crystal; symmetry; method; unscreened free-carrier plasma energy ħω_p [eV]; minimum unscreened ħω_p over polarizations [eV]; lowest bulk plasmon energy [eV]; solar absorptance of an opaque sample [%]; T_lum (film thickness 10 nm) [%]; spectral width of the hyperbolic regime [eV]
ZrCu3; Pmmn; DFT (r2SCAN); 4.17; 3.45; 14.19; 44; 26; 0.00